Simulation summary

| crystal | space group | case | method | E_form (EF at midgap) [eV] |
|---|---|---|---|---|
| Bi2Se3O10 | C2/c | F on the O site (FO), 8f (0.21, 0.4, 0.02), at equilibrium with the competing phases the host would decompose into | r2SCAN with HSE06 band edges | 1.27 |